DFT results

Task: estimate the LDA result for TiNb3Co7Cu (space group Cm).
Answer: density of states within about 0.4 eV of the Fermi level 1.409 states/eV per atom

Task: estimate the HSE06 result for NiPt<sub>6</sub>FeMn (space group Fmm2, No. 42).
Answer: density of states within about 0.4 eV of the Fermi level 0.332 states/eV per atom, spin polarisation near the Fermi level -12.29 % and largest spin moment on one atom 4.159 μB

Q: What does LDA give for vanadium replacing Ir (site 1 of 2) in IrTa (space group Pmma, No. 51) (1 in 12)?
A: The density of states within about 0.4 eV of the Fermi level is 0.811 states/eV per atom.

Task: estimate the vdW-DF2 result for PdIrLa<sub>4</sub>Te<sub>2</sub> (space group P2/m, No. 10).
Answer: density of states within about 0.4 eV of the Fermi level 0.657 states/eV per atom

Task: estimate the r²SCAN+rVV10 result for a neutral Ta vacancy defect (VTa) in Cr<sub>4</sub>WTa (space group F-43m, No. 216) (24-atom cell).
Answer: density of states within about 0.4 eV of the Fermi level 0.846 states/eV per atom

Q: What does HSE12s give for a neutral Sc-on-Hf antisite defect (ScHf) (site 2 of 3) in Hf<sub>5</sub>Sc<sub>3</sub>N<sub>8</sub> (space group R-3m, No. 166) (32-atom cell)?
A: The density of states within about 0.4 eV of the Fermi level is 0.203 states/eV per atom.

Task: estimate the r2SCAN result for a neutral B vacancy defect (VB) in AlIn<sub>2</sub>BSb<sub>4</sub> (space group P1, No. 1) (32-atom cell).
Answer: density of states within about 0.4 eV of the Fermi level 0.154 states/eV per atom

Q: What does r2SCAN give for Se substituting for Co in PtCoO2 (space group R-3m) (1 in 7)?
A: The density of states within about 0.4 eV of the Fermi level is 0.422 states/eV per atom.

Q: What does WC give for Bi<sub>2</sub>AlGa (space group R3m, No. 160)?
A: The density of states within about 0.4 eV of the Fermi level is 0.101 states/eV per atom.

Q: What does r2SCAN give for a neutral Ag vacancy (site 2 of 4) in Au4Ag7Sb (space group C2/m) (36-atom cell)?
A: The density of states within about 0.4 eV of the Fermi level is 0.252 states/eV per atom.

Task: estimate the OFR2 result for ZrNbMo2Cr4C4 (space group I4mm).
Answer: density of states within about 0.4 eV of the Fermi level 0.639 states/eV per atom

Q: What does r²SCAN+D3(BJ)+SOC give for Ta substituting for Hf in Hf2ZrIr9 (space group P4/mmm) (1 in 4)?
A: The density of states within about 0.4 eV of the Fermi level is 0.632 states/eV per atom.

Q: What does HISS give for Li replacing Zn (LiZn) in GaZnMg (space group P-6m2, No. 187) (1 in 12)?
A: The density of states within about 0.4 eV of the Fermi level is 0.248 states/eV per atom.

Measurements on GaFe3 (Fm-3m) find an ordered moment of 2.18 μB (for Fe, 298 K, site D).
Q: What does PBEsol give for D03 GaFe<sub>3</sub> (space group Fm-3m, No. 225)?
A: The density of states within about 0.4 eV of the Fermi level is 0.992 states/eV per atom, the spin polarisation near the Fermi level is -24.51 % and the largest spin moment on one atom is 2.412 μB.

Q: What does BEEF-vdW give for S substituting for Se (site 1 of 2) in MgScSe2 (space group R3m) (1 in 14)?
A: The density of states within about 0.4 eV of the Fermi level is 0.528 states/eV per atom.

Task: estimate the r²SCAN+SOC result for a neutral Ca vacancy defect (VCa) in Al<sub>4</sub>CuPt<sub>3</sub>Ca<sub>2</sub> (space group P-4m2, No. 115) (30-atom cell).
Answer: density of states within about 0.4 eV of the Fermi level 0.432 states/eV per atom

Q: What does HSE06 give for Cr substituting for W in Ta2WMn (space group Fm-3m) (25% Cr)?
A: The density of states within about 0.4 eV of the Fermi level is 0.618 states/eV per atom.

Q: What does HSE06 give for a neutral Nb-on-Ta antisite defect (Nb<sub>Ta</sub>) (site 1 of 2) in V<sub>3</sub>NbTa<sub>2</sub>N<sub>6</sub> (space group P-6, No. 174) (36-atom cell)?
A: The density of states within about 0.4 eV of the Fermi level is 0.152 states/eV per atom.

Task: estimate the r²SCAN-L result for Ta substituting for Zr in Zr2In9 (space group P-3m1) (1 in 6).
Answer: density of states within about 0.4 eV of the Fermi level 0.434 states/eV per atom

Q: What does PBEsol give for H replacing O (HO) in rutile RuO<sub>2</sub> (1 in 16)?
A: The density of states within about 0.4 eV of the Fermi level is 0.674 states/eV per atom.

Q: What does HISS give for Zr<sub>3</sub>Hf<sub>2</sub>ScN<sub>6</sub> (space group C2/m, No. 12)?
A: The density of states within about 0.4 eV of the Fermi level is 0.225 states/eV per atom.

Q: What does LDA give for Ge substituting for Ga in Ti4NiGaN2 (space group P-6m2) (1 in 4)?
A: The density of states within about 0.4 eV of the Fermi level is 0.613 states/eV per atom.

Q: What does r²SCAN+rVV10 give for Pt<sub>2</sub>Pd<sub>2</sub>Fe (space group Cm, No. 8)?
A: The density of states within about 0.4 eV of the Fermi level is 0.921 states/eV per atom, the spin polarisation near the Fermi level is -37.10 %, the largest spin moment on one atom is 3.511 μB and the energy of mixing from FePt4 and FePd4 in the I4/m structure is -14.83 meV/atom.

Q: What does r2SCAN give for N replacing O (NO) in BiAuOS (space group Cmme, No. 67) (25% N)?
A: The density of states within about 0.4 eV of the Fermi level is 0.207 states/eV per atom.